Q: What does SevenNet-0 (machine-learned potential) give for V11Ir in Immm?
A: The min. optical phonon freq. at Γ (imag. as negative) is 57.77 cm^-1.

Q: What does PBEsol+D3(BJ) give for CsH2I in Pmmn, orthorhombic?
A: The min. optical phonon freq. at Γ (imag. as negative) is -196.9 cm^-1, the mean clamped-ion dielectric constant is 3.123, the photon energy at which the absorption coefficient reaches 10 μm⁻¹ is 4.646 eV, the reflectance at 589 nm is 10.08 %, the refractive index n (λ = 589 nm) is 1.930 and the extinction coefficient κ (λ = 589 nm) is 0.000.

Q: What does PBEsol give for IrRhIn2 in Fm-3m, cubic?
A: The min. optical phonon freq. at Γ (imag. as negative) is 114.9 cm^-1.

Q: What does PBEsol give for Ba2MgAsSb in Cmc2_1, orthorhombic?
A: The min. optical phonon freq. at Γ (imag. as negative) is 51.12 cm^-1.

Q: What does PBEsol give for TaRuCu2 in I4/mmm, tetragonal?
A: The min. optical phonon freq. at Γ (imag. as negative) is 141.6 cm^-1.

Q: What does PBEsol give for Ti3Ni5 in P4/mmm, tetragonal?
A: The min. optical phonon freq. at Γ (imag. as negative) is 90.80 cm^-1.

Q: What does MACE-MPA-0 (machine-learned potential) give for Rh2AgSn2 in P4/mbm, tetragonal?
A: The min. optical phonon freq. at Γ (imag. as negative) is 44.76 cm^-1.

Q: What does MACE-MPA-0 (machine-learned potential) give for Sc5TiAs6 in C2/m, monoclinic?
A: The min. optical phonon freq. at Γ (imag. as negative) is 107.3 cm^-1.

Task: estimate the PBEsol result for Ru3NiAl6 in Amm2.
Answer: min. optical phonon freq. at Γ (imag. as negative) 128.6 cm^-1

Task: estimate the PBEsol result for Pd2NiTe6 in C2/m.
Answer: min. optical phonon freq. at Γ (imag. as negative) 45.58 cm^-1

Task: estimate the PBEsol result for RaCa2As2 in P-3m1.
Answer: min. optical phonon freq. at Γ (imag. as negative) 63.37 cm^-1

Q: What does PBEsol give for AuCuIn in I4/mmm, tetragonal?
A: The min. optical phonon freq. at Γ (imag. as negative) is 52.18 cm^-1.